Simulation summary

gaseous NiCl2(tmeda), name: dichloro(tetramethylethylenediamine)nickel / G0W0@ωB97X-D3(BJ)//ωB97X-D3(BJ) (remark: not checked against measurements) / electron binding energy of occupied level 7, numbered downward from the highest with degenerate levels taken together 10.2 eV / electron binding energy of occupied level 8, numbered downward from the highest with degenerate levels taken together 10.4 eV / electron binding energy of occupied level 9, numbered downward from the highest with degenerate levels taken together 10.4 eV / electron binding energy of occupied level 10, numbered downward from the highest with degenerate levels taken together 10.9 eV / electron binding energy of occupied level 11, numbered downward from the highest with degenerate levels taken together 10.9 eV / electron binding energy of occupied level 12, numbered downward from the highest with degenerate levels taken together 11.2 eV
ZrO$_{2}$ with an amorphous structure, reaction Zr-O + CH3OH → Zr-OCH3 + H-O of one molecule with one Zr-O bond, for one 2.02 Å Zr–O bond chosen for its low-energy transition state, attacked Zr coordinated by 6 O, leaving O by 3 Zr, Zr–O–Zr angles 130° and 132° to that bond / PBE0-D3(BJ) on r2SCAN+rVV10 geometries (remark: the same calculation in r2SCAN+rVV10 missed its lab check on reaction energies; a learned potential made the glass; other bonds change too; the search is unsure in glasses with a metal; the attacked bond doesn't fully break) / ΔE$_{r}$ with respect to the isolated gas molecule and the empty glass host (exothermic if < 0) 0.30 eV
amorphous In-Ga-Zn-O (In:Ga:Zn = 4:2:3), O atom (bonded to 3 In and 1 Zn; 2.51 Å from the defect) at an O vacancy holding two H (charge 0; as two H on metals; the missing O was bonded to 1 In, 1 Ga and 2 Zn; nearest metals Ga at 1.6 Å, Zn at 1.9 Å, In at 2.5 Å, Zn at 2.7 Å and Zn at 3.4 Å) / LAK on r2SCAN geometries (remark: such values missed their lab check; a learned potential made the glass) / ¹⁷O quadrupolar coupling constant C_Q 3.63 MHz
cubic Y2O3 [Ia-3], F on O's site next to a vacancy of Y, charge -1, spin 1/2, on the Y site with 6 O at a mean 2.28 Å, about C1 symmetry, nucleus: F with 3 Y at 2.26 to 2.41 Å, part of the defect, 5.05 Å from the atom with the most spin / HSE06 (remark: this charge is never the stable one) / Voronoi spin population of the atom 0.000 electrons
9-cation-layer (11$\bar{2}$0) free-standing slab of La$_{2}$O$_{3}$ in the hexagonal P-3m1 phase, indexing cell: 3.9 × 3.9 × 6.1 Å, adsorbates: none / r2SCAN+rVV10 (remark: not checked against measurements) / avg. cation Bader charge, cation layer no. 1 from surface, avg. of both faces 2.03 e / avg. cation Bader charge, cation layer no. 2 from surface, avg. of both faces 2.08 e / avg. cation Bader charge, cation layer no. 3 from surface, avg. of both faces 2.08 e / avg. cation Bader charge, cation layer no. 4 from surface, avg. of both faces 2.08 e / avg. cation Bader charge, cation layer no. 5 from surface, avg. of both faces 2.08 e
SiCl$_{4}$ + CH$_{3}$CH$_{2}$OH → SiCl$_{3}$OCH$_{2}$CH$_{3}$ + HCl (gas-phase protonolysis) / CCSD(T)//ωB97X-D3(BJ) (remark: the same calculation in ωB97M-V missed its lab check on activation energies; part of the path wasn't followed, so the barrier may be higher) / activation enthalpy at 298 K relative to the separated reactants on the singlet surface 64.5 kJ mol⁻¹
a-InGaO (In:Ga = 1:5), In atom (bonded to 6 O; 2.40 Å from the defect) at interstitial H (charge +1; as a hydroxyl; nearest metals Ga at 2.3 Å, In at 2.4 Å, Ga at 2.5 Å, In at 2.7 Å and Ga at 2.8 Å) / r2SCAN (remark: such values missed their lab check, which had only other elements; a learned potential made the glass; the sign means little, as η is near 1) / ¹¹⁵In NQCC (C_Q) -234 MHz / electric field gradient asymmetry parameter 0.94
(001)-oriented fluorinated monoclinic HfO$_{2}$ with 7.6 bridging F per nm², then modified by 0.9 exchanges per nm² of O for 2 F, recoil ejection of HfF from the surface, E$_{kick}$ = 27.05 eV away from the surface along its normal, on HfF as a whole incl. bridging ligands, single run, 5 Hf-O, 1 Hf-F and 1 F-Hf anchoring bonds, Hf 2.23 Å below the topmost atom, 1.06 nm² cell, 0 K / r2SCAN molecular dynamics / polar ejection angle θ of HfF$_{2}$O at the moment of escape 30 degrees / in-plane centre-of-mass kinetic energy of the HfF$_{2}$O group as it comes free 1.51 eV / rotation-vibration kinetic energy of the HfF$_{2}$O fragment as it breaks free of the surface 1.24 eV / substrate kinetic energy as HfF$_{2}$O escapes from the surface 4.52 eV / maximum atomic displacement in the slab as the HfF$_{2}$O clears the surface 5.05 Å
reaction Si3H8* + Cl* → SiH3SiH2SiH2* + HCl* on Si-terminated PtSi(011) (axes b < a < c) precovered with 6.3 Cl per nm², surface cell area 1.58 nm² / RPBE//rev-vdW-DF2 (remark: not checked against measurements; the layer rearranges into a higher form than its reference, and a lower one may exist) / reaction energy E$_{rxn}$, non-interacting separate adsorbates 0.52 eV
bare (110)-oriented tungsten surface, C atom (bonded to 2 H and C, and to 2 W of the surface) of intact adsorbed C2H4, surface coverage 0.88 nm⁻² / PBEsol ΔSCF on r2SCAN+rVV10 geometries (remark: its lab check passed, but had no case like this) / C 1s core-level binding energy relative to E$_{F}$ (calibrated against one experimental peak) 284.25 eV
Si dangling bond with three N back-bonds plus an added S atom near the interface between Si$_{3}$N$_{4}$ and the polar faces of GaN, 1.0 Å deep in a-Si$_{3}$N$_{4}$ on N-face GaN (000$\bar{1}$), interface 2 / HISS (remark: one site in one model; the site was built around H, so may be tight; a lower structure may be missing; the passivant also bonds to other atoms; its rebonding leaves an atom further out short of a bond; not checked against measurements) / binding energy of S relative to a free S atom (positive if bound), charge state +1 before and after binding 2.76 eV / binding energy relative to an isolated S atom (positive if bound) with the Fermi level at the valence band maximum of GaN 2.76 eV / sulfur binding energy referenced to the isolated atom (Fermi energy at the center of the GaN bandgap, positive if favorable) 2.76 eV
MgZnSe2 [P-4m2], Ru on Zn's site, an ordered alloy / HSE06 (remark: less sure for a partly filled d or f shell; the host's gap may be too narrow) / charge-state transition level (+2/+1) referenced to the VBM 0.45 eV / charge-state transition level (+2/+1) under the CBM 2.50 eV / charge-state transition level (+1/0) referenced to the VBM 0.91 eV / charge-state transition level (+1/0) under the CBM 2.03 eV / charge-state transition level (0/−1) referenced to the VBM 2.28 eV / charge-state transition level (0/−1) under the CBM 0.66 eV